DFT results

We ran mBJ on Li$_4$GeCO$_6$ in C2 (at 4 GPa) and found that its electron effective mass is 2.04 electron masses.
We ran PET-OMat-S (machine-learned potential) on CoNi$_3$O$_4$ in Cmmm and found that its volume is 10 Å³ per atom.
When ordered Hf$_{1.5}$Zr$_{1.5}$Al$_3$C$_5$ in P3m1 is calculated with r2SCAN meta-GGA, the lattice constant a is 3.331 Å, the lattice constant c is 27.48 Å, the density is 6.862 g/cm³, the mean distance to the nearest neighbour is 2.135 Å, the shortest distance from Zr to its first shell of neighbours is 2.300 Å and the longest distance from Zr to its first shell of neighbours is 2.497 Å.
We ran DFT-LDA on a 2D form of LiSbSe$_2$ (+2% in-plane biaxial strain) and found that its lowest optical phonon at the zone centre (negative if imaginary) is -55.89 cm⁻¹.
When Sr2H2ClBr in P4mm is calculated with SevenNet-l3i5 (machine-learned potential), the formation energy is -1.5 eV per atom.
We ran DFT (PBEsol) on ordered Mg$_{0.5}$Zn$_{0.5}$O in C2/m (keeping the MgMnO$_2$ lattice) and found that its electron effective mass is 0.25 electron masses.
When VWC$_2$ in Pmm2 (biaxially strained by -3% in the (001) plane) is calculated with SCAN, the density of states within about 0.2 eV of the Fermi level is 0.630 states/eV per atom and the mean Fermi velocity is 3.269 10⁵ m/s.
When Si$_6$Ge$_3$CSn$_2$ in Cm (-2.25% (001) biaxial strain, out-of-plane dimension fixed) is calculated with DFT (PBEsol), the density of states within about 0.4 eV of the Fermi level is 0.124 states/eV per atom.
We ran DFT (PBEsol) on HfMo$_2$N$_3$ in P$\bar{3}$m1 and found that its density of states within about 0.2 eV of the Fermi level is 0.492 states/eV per atom.
When diamond cubic tin is calculated with r2SCAN meta-GGA, the density of states within about 0.2 eV of the Fermi level is 0.029 states/eV per atom, the shear modulus (Hill average) is 25.16 GPa, the Young's modulus (Hill average) is 63.29 GPa, the elastic constant C11 is 67.35 GPa, the elastic constant C12 is 31.59 GPa and the elastic constant C44 is 31.64 GPa. Experimentally, Sn (Fd-3m) has a C11 of 69 GPa (cubic, single crystal), a C12 of 29 GPa (diamond) and a C44 of 36.2 GPa (gray tin, 300 K). Experimentally, Sn (I41/amd) has a shear modulus of 20.8 GPa (polycrystal, rolled). Experimentally, Sn (β, I41/amd) has a Young's modulus of 50 GPa.
When ZrMoSe$_2$Te$_2$ in Pm is calculated with DFT-LDA, the density of states within about 0.4 eV of the Fermi level is 0.631 states/eV per atom.
We ran MACE-MPA-0 (machine-learned potential) on Ge7Si in P3m1 (-1% biaxial strain in the (0001) plane) and found that its volume is 23 Å³ per atom.
When MnCoPd in I4mm is calculated with PET-OMat-S (machine-learned potential), the volume is 13 Å³ per atom.
We ran DFT (PBE) on WMoN2 in P63/mmc (-0.75% biaxial strain in the (0001) plane) and found that its strain normal to the (0001) plane is 0.418 %.
We ran DFT (PBE) on Pt8GeSi7 in Cm (+1% biaxial strain in the (010) plane) and found that its density of states within about 0.4 eV of the Fermi level is 0.267 states/eV per atom, its energy relative to the unstrained cell is 2.260 meV/atom and its mean in-plane stress, positive in tension is 2.190 GPa.
When Rb$_4$GaVF$_{12}$ in P$\bar{3}$m1 is calculated with r2SCAN+D3(BJ), the bulk modulus is 22 GPa.